DFT results

Task: estimate the r2SCAN meta-GGA result for half-Heusler YPdSb (F-43m).
Answer: V/N 23.7 Å^3/atom

Task: estimate the r2SCAN's bands fitted to HSE06's (with spin-orbit coupling) result for kesterite-type Cu2ZnSiTe4 (temperature: 600, bands: hse06, carriers: electrons, doping: 19).
Answer: input bandgap (HSE06+SOC) 1.09 eV

Q: What does r2SCAN+rVV10 give for the (010) surface of Au3AsSe4 (Pmn21)?
A: The ionization potential (IP) is 5.34 eV.

Q: What does r2SCAN meta-GGA give for the (010) surface of Ho2Pt2Cd3 (Cmmm)?
A: The vacuum work function is 3.70 eV.

Task: estimate the r2SCAN meta-GGA result for Ca3Ru2O7 (Cmc21).
Answer: enthalpy of formation -2.26 eV atom⁻¹

Q: What does r2SCAN meta-GGA give for Ba2MgO3 (C2/c)?
A: The ρ_calc is 5.43 g/cm³, the formation energy ΔEcp relative to the most competing phases is 31 meV atom⁻¹ and the cohesive energy is 5.18 eV atom⁻¹.

Q: What does r2SCAN meta-GGA give for ScTi2Sn (Cmcm)?
A: The bulk modulus B is 93 GPa.

Q: What does HSE06 hybrid DFT give for Ca2LaRuO6 (Pc)?
A: The calculated smallest valence-to-conduction band separation at the same k-point is 2.89 eV.